Simulation summary

[r2SCAN+rVV10] adsorbate-free Ru(0001), surface Ru atom (bonded to H and 9 Ru; level with the adsorbate-free surface's top heavy atom; one of 4 alike) beside reacted SiH3 (split into SiH (on Ru) and 2 × H (on Ru)), surface coverage 0.99 nm⁻² (remark: other products may be lower): internuclear distance of the ruthenium-hydrogen bond = 1.88 angstrom, length of the shortest ruthenium–ruthenium bond = 2.58 angstrom, maximum Ru–Ru bond length = 2.75 angstrom